First-principles data

crystal  space group  case  theory  remark  valence band maximum below the vacuum level [eV]
NaZnSb (100)  P4/nmm  8.8 Å film  RPBE  -  3.10
SnGeO4  P-421m  (100) surface, 9.3 Å film  MS2  -  8.25
ordered Cd$_{0.5}$Zn$_{0.5}$S (11$\bar{2}$0)  R3m  7.9 Å film  DFT-PBE  -  6.07
GeCrTe$_{3}$  -  free-standing 2D crystal  DFT-HSE06  -  5.20
Si2GeSn  R3m  (11-20) surface, 6.2 Å film, hydrogen-capped  DFT-PBEsol  -  4.76
ordered Cd$_{0.5}$Hg$_{0.5}$S$_{0.5}$Se$_{0.5}$ (11$\bar{2}$0)  P3m1  6.4 Å film  DFT-PBEsol  -  5.82
ordered LiGa$_{0.5}$Al$_{0.5}$O$_{2}$ (010)  C2/m  5.8 Å film  DFT-PBE  -  6.29
BiScSTe$_{2}$  R3m  free-standing 2D crystal, 1 layer  DFT-PBEsol  doubtful  5.83
hexagonal La$_{2}$O$_{3}$ (0001)  -  18.6 Å film  revPBE  -  5.26
vacancy-ordered double perovskite Rb$_{2}$PtI$_{6}$ (111)  -  6.4 Å film  DFT-PBEsol  -  5.47
HfO$_{2}$ (100)  Pca2$_{1}$  5.2 Å film  HSE06@PBE  -  8.65
ilmenite-type MgGeO$_{3}$ (0001)  -  13.9 Å film  DFT-PBEsol  -  5.83
wurtzite AlP  P63mc  (10-10) surface, 13.4 Å film  DFT-r2SCAN  -  5.96
ordered Sc$_{0.5}$In$_{0.25}$Al$_{0.25}$N (11$\bar{2}$0)  R$\bar{3}$m  4.7 Å film  DFT-PBEsol  -  3.88
Sb$_{2}$Se$_{2}$Te  R3m  free-standing 2D crystal, 1 layer  DFT (LDA)  doubtful  5.51
ordered W$_{0.5}$Mo$_{0.5}$STe  -  free-standing 2D crystal  HSE06@PBE  doubtful  5.95
Al$_{5}$InN$_{6}$ (10$\bar{1}$0)  P31m  14.4 Å film  HSE06@PBE  -  6.91
Al2O3  -  (100) film, about 12 Å thick, with Ga for the outermost Al  DFT-PBE  -  7.22
ordered GaTe$_{0.5}$Se$_{0.5}$  P3m1  free-standing 2D crystal, 1 layer  r2SCAN+D3(BJ)  doubtful  5.72
SrCaPBr (110)  P4/mmm  12.3 Å film  DFT-PBE  -  2.84
ordered In$_{0.4}$Ga$_{0.4}$Al$_{0.2}$As (11$\bar{2}$0)  R3m  6.2 Å film  DFT (LDA)  -  5.12
TlInAl$_{2}$Br$_{8}$  P$\bar{1}$  free-standing 2D crystal, 2 layers  DFT (LDA)  -  6.43
Li$_{2}$SiO$_{3}$ (110)  Cmc2$_{1}$  9.3 Å film  PBEsol+D3  -  5.66
Mg$_{3}$SSe$_{2}$ (11$\bar{2}$0)  P3m1  8.3 Å film  DFT (LDA)  -  6.37